{"formula": "Ta₃N₅", "sg": "Cmcm", "case": "gallium replacing tantalum, on the 8f site with 6 N neighbours at a mean 2.09 Å", "xc": "r2SCAN", "remark": "this charge state isn't settled", "shortest Ga–N separation, defect charge +1 [Å]": 1.93, "magnitude of the Ga displacement from its lattice site for defect charge +1 [Å]": 0.26, "shortest Ga–N separation, defect charge -2 [Å]": 1.92, "magnitude of the Ga displacement from its lattice site for defect charge -2 [Å]": 0.09}
{"formula": "YAl₃N₄", "sg": "Cm", "case": "gallium replacing aluminum, an ordered alloy, on the 2a site with 4 N neighbours at a mean 1.96 Å", "xc": "r2SCAN", "remark": "this charge state isn't settled", "shortest Ga–N separation, defect charge +1 [Å]": 1.97, "magnitude of the Ga displacement from its lattice site for defect charge +1 [Å]": 0.09}